Compound & Space group & Case & Theory & Result \\
\hline
Re₂SSeTe₂ & P3m1 & - & MS2 & electronic density of states near the Fermi level (within about 0.2 eV) 0.758 states/eV per atom \\
Ti₄CN₃ & Pm3̄m & - & rVV10 & electronic density of states near the Fermi level (within about 0.2 eV) 0.373 states/eV per atom \\
InAlBi₂ & Pmmm & - & PBEsol+D3 & electronic density of states near the Fermi level (within about 0.2 eV) 0.444 states/eV per atom; Fermi-surface average of vF 9.712 10⁵ m/s \\
Co₂Pd & Cmcm & no spin & DFT (LDA) & electronic density of states near the Fermi level (within about 0.2 eV) 2.859 states/eV per atom \\
AgScV₂O₆ & P4/mmm & - & DFT-PBEsol & electronic density of states near the Fermi level (within about 0.2 eV) 0.384 states/eV per atom; spin polarization near EF 51.53 % \\
NaAs & P4/mmm & on the lattice of NaSb & LDA+SOC & electronic density of states near the Fermi level (within about 0.2 eV) 0.452 states/eV per atom; Fermi-surface average of vF 7.878 10⁵ m/s \\
CuSnS₂ & P4mm & - & DFT (LDA) & electronic density of states near the Fermi level (within about 0.2 eV) 0.329 states/eV per atom; Fermi-surface average of vF 6.430 10⁵ m/s \\
InAl3As4 & P2/m & - & DFT-r2SCAN & electronic density of states near the Fermi level (within about 0.2 eV) 0.220 states/eV per atom \\
Sr₂ZrNbO₆ & P4/mmm & on the lattice of Sr2ZrMnO6 & DFT-PBE & electronic density of states near the Fermi level (within about 0.2 eV) 0.187 states/eV per atom \\
WReTe₄ & P6̄m2 & at 4 GPa & DFT-PBE & electronic density of states near the Fermi level (within about 0.2 eV) 0.640 states/eV per atom \\
Fe₃Ni₅ & Pmm2 & +0.5% biaxial strain in the (001) plane & DFT (LDA) & electronic density of states near the Fermi level (within about 0.2 eV) 1.047 states/eV per atom; spin polarization near EF -64.34 %; largest atomic spin magnetic moment 2.594 μ_B \\
TaNbN₂ & Imm2 & - & DFT-PBE & electronic density of states near the Fermi level (within about 0.2 eV) 0.067 states/eV per atom \\